DFT results

Calculations on monoclinic ScInNb2O8 (P2) (superlattice period 1 + 1) with hybrid DFT (HSE06) yield a mean distance from In to its 4 nearest neighbours of 2.099 Å and a mean distance from Sc to its 4 nearest neighbours of 2.041 Å.